{"formula": "gas-phase reaction Hf(CH3O)(MeCp)2(CH3) + cyclo[OSiH2OSiH2OSiH2] → Hf(OSiH2OSiH2OSiH2CH3)(CH3O)(MeCp)2", "case": "second reactant: a molecular model of a siloxane ring of three Si; surface modeled: silica", "xc": "ωB97X-D3(BJ)", "transition-state entropy at 298 K and 1 bar (relative to the separated reactants, singlet path) [J/(mol K)]": -224.3, "zero-point contribution to the transition-state enthalpy (relative to the separated reactants, singlet path) [kJ/mol]": 10.0}
{"formula": "decomposition of SiHCl3* to SiCl3* + H* over silicon-terminated tetragonal MoSi2(112) with preadsorbed bromine (6.5 atoms/nm²)", "case": "surface cell area 1.24 nm²", "xc": "RPBE//rev-vdW-DF2", "remark": "the layer has a lower arrangement that the search missed; the surface itself rearranges; counts from the reactant's rearranged layer; the top may be too high, as its layer is in a higher form than the reactant's; it binds differently on the clean surface", "energy of the transition state less that on the clean surface, both relative to the gas [eV]": 1.95}